Calculated properties

We ran r²SCAN+rVV10 on a shorted parallel-plate capacitor made of (0001)-oriented WZ Al₀.₆₇Sc₀.₃₃N and (111)-oriented, titanium-terminated TiN electrodes (8 cation planes thick, ordered alloy with zigzag chains of the rarer cation, rock-salt TiN strained to fit the film, single domain, with 1/3 F added for each outermost cation at its top interface, polarized away from the top interface) (remark: not checked against measurements; the electrode is strained by up to 5.6%; an interface reacted; a band edge is near the Fermi level in r2SCAN+rVV10, so carriers may spill into the film) and found that its ratio of the out-of-plane polarization in the middle of the film to that of the bulk is 106 %. We ran r²SCAN+rVV10 on a Pca2_1 Hf₀.₅Zr₀.₅O₂(111) ferroelectric capacitor with Rh(111) electrodes under short-circuit boundary conditions (6 cation planes thick, ordered alloy, fcc Rh strained to fit the film, abrupt single-domain model, polarization counted from cubic fluorite, with 1 O added for each outermost cation at its top interface, polarized away from the top interface) (remark: not checked against measurements) and found that its ratio of the out-of-plane polarization in the middle of the film to that of the bulk is 70 %.